formula; symmetry; case; functional; remark; volume per atom [Å^3/atom]
BST50 (BaSrTi2O6); P4mm, tetragonal; (001) plane strained biaxially by -1.6%; rigid-ion Morse (force field); doubtful; 12.3
NbTi9; P-6m2, hexagonal; pressure: 10 GPa; GGA-PBEsol; -; 15.6
CGeSnTa; P3m1, trigonal; pressure: 2 GPa; PET-MAD-S 1.6 (machine-learned potential); -; 19.2
MoS8VW2; Pmm2, orthorhombic; (010) plane strained biaxially by +1.5%; PBE+D3(BJ); -; 17.5
HfS6SnSr2; C2/m, monoclinic; pressure: 1.5 GPa; GGA-PBE; -; 23.8
C3HfTa2; Immm, orthorhombic; (001) plane strained biaxially by +0.75%; SevenNet-l3i5 (machine-learned potential); -; 11.7
Cd3In; Pm-3m, cubic; -; r²SCAN; -; 22.7
O6PbSrTi2; P4/mmm, tetragonal; -; GGA-PBE; -; 12.4